Within r²SCAN, NaLiAg2HfS4 (space group P-42m) (+1% biaxial strain in the (001) plane) is found to have a calculated band gap of 2.1 eV.